With r2SCAN+rVV10, we obtain for a short-circuited HfN(111)/Al0.75Y0.25N(0001)/HfN(111) capacitor with a wurtzite film and N-terminated electrodes (8 cation planes thick, ordered alloy with zigzag chains of the rarer cation, rock-salt HfN strained to fit the film, abrupt single-domain model, at the interface that the polarization points toward) (remark: not checked against measurements; an electrode reconstructed) an interfacial Al–Hf contact density (Al in the film, Hf in the electrode) of 21.5 per nm², a length of the shortest contact between aluminum in the film and hafnium in the electrode of 3.42 Å, a mean separation of film Al and electrode Hf atoms in contact across the interface of 3.50 Å, an interfacial Y–Hf contact density (Y in the film, Hf in the electrode) of 8.1 per nm², a length of the shortest contact between yttrium in the film and hafnium in the electrode of 3.60 Å and a mean separation of film Y and electrode Hf atoms in contact across the interface of 3.64 Å.